Calculated properties

Q: What does ωB97M-V/SMD//B3LYP-D4 with no outer waters give for the binding of the C2H4NO2⁻ anion to [Ge(H2O)4]²⁺ yielding [Ge(C2H5NO2)(OH)(H2O)]⁺ + 2 H2O in water (ligand, in any protonation state: glycinate) (remark: this method missed its lab check; the method's mean absolute error on like measurements is 9.3 log units)?
A: The log K for binding at 25 °C is 25.7 and the standard Gibbs energy of reaction (ΔrG°) at 25 °C is -146.7 kJ mol⁻¹.

Q: What does ωB97M-V/C-PCM//B3LYP-D4 with no outer waters give for complex formation in water (SO4²⁻ + [Rh(H2O)6]³⁺ ⇌ [Rh(SO4)(H2O)5]⁺ + H2O) (ligand, in any protonation state: sulfate) (remark: the same calculation in ωB97M-V/SMD missed its lab check)?
A: The log K for binding at 25 °C is 33.5.

Task: estimate the r2SCAN-D4/SMD//B3LYP-D4 with no outer waters result for the aqueous equilibrium [V(H2O)6]³⁺ + SO4²⁻ ⇌ [V(SO4)(H2O)5]⁺ + H2O (ligand, in any protonation state: sulfate) (remark: the same calculation in ωB97M-V/SMD missed its lab check; the method's mean absolute error on like measurements is 10.1 log units).
Answer: log K for binding at 25 °C 21.6

Task: estimate the r2SCAN-D4/SMD//B3LYP-D4 with no outer waters result for the aqueous equilibrium [Pb(C3H4N2)(H2O)3]²⁺ + C3H4N2 ⇌ [Pb(C3H4N2)2(H2O)2]²⁺ + H2O (ligand, in any protonation state: imidazole) (remark: the same calculation in ωB97M-V/SMD missed its lab check; the method's mean absolute error on like measurements is 10.1 log units).
Answer: log K for binding at 25 °C 1.2